DFT results

formula; space group; case; functional; (V − V_0)/V_0 [%]
NiCo3Si4; No. 146; at 3 GPa; DFT (PBEsol); -1.238